## Y3N2 [R-3m]
r2SCAN+rVV10 results
mean atomic volume: 18.3 Å3/atom